Calculated properties

formula	symmetry	method	ε_1 at 633 nm	imaginary part of the relative permittivity at 633 nm
CoNi3Se8	No. 12	r²SCAN+rVV10	-2.7	23
Sn2SrBaSb	No. 44	r²SCAN+rVV10	5.1	13